{"formula": "Ag2SrO2", "sg": "C2/c", "xc": "PBEsol", "mean high-frequency relative permittivity": 6.241, "n_avg (long-wavelength limit, mean over directions)": 2.498}
{"formula": "Be2Sn2P3As", "sg": "C2", "xc": "r2SCAN", "remark": "doubtful", "mean high-frequency relative permittivity": 10.23, "n_avg (long-wavelength limit, mean over directions)": 3.198}
{"formula": "GaAl3BP5", "sg": "R3m", "case": "-1% biaxial strain in the (0001) plane", "xc": "PBEsol", "remark": "doubtful", "mean high-frequency relative permittivity": 9.408, "n_avg (long-wavelength limit, mean over directions)": 3.067}
{"formula": "RbGe", "sg": "P-62m", "xc": "PBEsol", "remark": "doubtful", "mean high-frequency relative permittivity": 5.061, "n_avg (long-wavelength limit, mean over directions)": 2.250}
{"formula": "CaYAgTe3", "sg": "Cmcm", "xc": "PBEsol", "remark": "doubtful", "mean high-frequency relative permittivity": 10.67, "n_avg (long-wavelength limit, mean over directions)": 3.267}
{"formula": "KAlSi", "sg": "P-6m2", "xc": "AK13", "remark": "doubtful", "mean high-frequency relative permittivity": 9.746, "n_avg (long-wavelength limit, mean over directions)": 3.122}
{"formula": "Cu2Al2STe3", "sg": "C2", "xc": "PBEsol", "remark": "doubtful", "mean high-frequency relative permittivity": 9.540, "n_avg (long-wavelength limit, mean over directions)": 3.089}
{"formula": "Ga2SeTe2", "sg": "Imm2", "xc": "PBEsol", "remark": "doubtful", "mean high-frequency relative permittivity": 10.39, "n_avg (long-wavelength limit, mean over directions)": 3.224}
{"formula": "SrCd2H6", "sg": "P-31m", "xc": "r2SCAN", "mean high-frequency relative permittivity": 4.593, "n_avg (long-wavelength limit, mean over directions)": 2.143}
{"formula": "half-Heusler ZrRuTe", "xc": "N12", "remark": "doubtful", "mean high-frequency relative permittivity": 16.99, "n_avg (long-wavelength limit, mean over directions)": 4.122}
{"formula": "zinc-blende MgTe", "xc": "PBEsol", "mean high-frequency relative permittivity": 5.649, "n_avg (long-wavelength limit, mean over directions)": 2.377, "double refraction (ne − no)": 0.000}
{"formula": "Y2SH4", "sg": "R-3m", "xc": "PBEsol", "remark": "doubtful", "mean high-frequency relative permittivity": 8.698, "n_avg (long-wavelength limit, mean over directions)": 2.949}
{"formula": "Be2Hg2ZnS5", "sg": "I-4m2", "case": "-1.2% uniaxial deformation along [110]", "xc": "PBEsol", "remark": "doubtful", "mean high-frequency relative permittivity": 7.425, "n_avg (long-wavelength limit, mean over directions)": 2.725}
{"formula": "Zn2HfSnO6", "sg": "R3", "xc": "r2SCAN+D3(BJ)-ATM", "mean high-frequency relative permittivity": 4.299, "n_avg (long-wavelength limit, mean over directions)": 2.073, "double refraction (ne − no)": -0.107}
{"formula": "Zn2TiSnO6", "sg": "R3", "xc": "AM05", "mean high-frequency relative permittivity": 5.314, "n_avg (long-wavelength limit, mean over directions)": 2.305, "double refraction (ne − no)": -0.181}
{"formula": "RbNaTeBr6", "sg": "P312", "xc": "PBEsol", "mean high-frequency relative permittivity": 3.380, "n_avg (long-wavelength limit, mean over directions)": 1.839, "double refraction (ne − no)": -0.090}
{"formula": "CaSn2Se3", "sg": "Immm", "case": "+2.25% shear strain between [001] and [010]", "xc": "PBEsol", "remark": "doubtful", "mean high-frequency relative permittivity": 19.68, "n_avg (long-wavelength limit, mean over directions)": 4.436}
{"formula": "CaHg2Cd2S5", "sg": "Imm2", "xc": "PBEsol", "remark": "doubtful", "mean high-frequency relative permittivity": 7.253, "n_avg (long-wavelength limit, mean over directions)": 2.693}
{"formula": "Zn2SnSe4", "sg": "I-4", "xc": "PBEsol", "remark": "doubtful", "mean high-frequency relative permittivity": 8.956, "n_avg (long-wavelength limit, mean over directions)": 2.993}
{"formula": "Rb3K3Te2F2", "sg": "Fmmm", "xc": "PBEsol", "mean high-frequency relative permittivity": 3.777, "n_avg (long-wavelength limit, mean over directions)": 1.943}
{"formula": "Zn3AsBrCl2", "sg": "Pm", "xc": "r2SCAN", "mean high-frequency relative permittivity": 4.370, "n_avg (long-wavelength limit, mean over directions)": 2.090}
{"formula": "Y2Ge2O7", "sg": "C2/m", "xc": "PBEsol", "mean high-frequency relative permittivity": 3.544, "n_avg (long-wavelength limit, mean over directions)": 1.883, "measured": "Y2Ge2O7 (P41212): refractive index 1.84"}
{"formula": "LiScC", "sg": "F-43m", "case": "-2% uniaxial deformation along [111]", "xc": "PBEsol", "remark": "doubtful", "mean high-frequency relative permittivity": 11.56, "n_avg (long-wavelength limit, mean over directions)": 3.400}
{"formula": "CaHfSiO5", "sg": "C2/c", "xc": "r2SCAN+D3(BJ)-ATM", "mean high-frequency relative permittivity": 3.342, "n_avg (long-wavelength limit, mean over directions)": 1.828}
{"formula": "CaYPS", "sg": "R3m", "xc": "HLE16", "mean high-frequency relative permittivity": 6.977, "n_avg (long-wavelength limit, mean over directions)": 2.641}
{"formula": "La3LuN2Se2F2", "sg": "Cm", "xc": "PBEsol", "mean high-frequency relative permittivity": 6.194, "n_avg (long-wavelength limit, mean over directions)": 2.489}
{"formula": "RhClIBr", "sg": "C2", "xc": "r2SCAN+D3(BJ)-ATM", "mean high-frequency relative permittivity": 6.170, "n_avg (long-wavelength limit, mean over directions)": 2.484}
{"formula": "NaCuC2", "sg": "P4/mmm", "case": "-1% (110) biaxial strain", "xc": "r2SCAN", "remark": "doubtful", "mean high-frequency relative permittivity": 4.659, "n_avg (long-wavelength limit, mean over directions)": 2.158}
{"formula": "PbZn2CdSe2Te2", "sg": "Cm", "xc": "PBEsol", "mean high-frequency relative permittivity": 12.51, "n_avg (long-wavelength limit, mean over directions)": 3.536}
{"formula": "RbK3Br4F4", "sg": "Amm2", "xc": "PBEsol", "mean high-frequency relative permittivity": 2.852, "n_avg (long-wavelength limit, mean over directions)": 1.689}
{"formula": "Sr2Mg3O5", "sg": "Immm", "case": "-0.8% uniaxial deformation along [001]", "xc": "r2SCAN+D3(BJ)-ATM", "mean high-frequency relative permittivity": 3.429, "n_avg (long-wavelength limit, mean over directions)": 1.852}
{"formula": "CsAuH3", "sg": "I4/mmm", "xc": "PBEsol", "mean high-frequency relative permittivity": 4.976, "n_avg (long-wavelength limit, mean over directions)": 2.231, "double refraction (ne − no)": -0.149}